HSE06 gives Bi on Ga's site in wurtzite GaN (P63mc) (charge +2) (remark: from a small supercell, whose images affect the defect strongly) a Bi–N distance to the 3 nearest N neighbors of 2.08 Å, a harmonic bismuth–nitrogen stretch constant for the 3 closest nitrogen atoms of 14.5 eV/Å², an interatomic distance r(Bi–N) to the 4th closest N atom of 2.10 Å and a bond-stretching force constant k between Bi and its 4th closest N atom of 13.3 eV/Å².